Sc2LaAlO6 (R3) / DFT (r2SCAN) / calculated E_g^dir 4.851 eV